DFT results

## Zn2PCl (P-3m1)
HSE06 results
theoretical smallest direct gap: 0.20 eV
mass density: 3.50 g/cm3
ΔE vs. competing phases: 95 meV/atom

## Cs2LiAlAs2 (Ibam)
HSE06+D3 results
theoretical smallest direct gap: 2.19 eV
theoretical band gap with SOC: 2.02 eV
mass density: 4.66 g/cm3
ΔE vs. competing phases: -58 meV/atom

## Sr2GdTaO6 (P2_1/c)
HSE06 results
theoretical smallest direct gap: 5.30 eV

## K3SiS3 (C2/m)
HSE06 results
theoretical smallest direct gap: 4.09 eV
mass density: 2.06 g/cm3
ΔE vs. competing phases: -8 meV/atom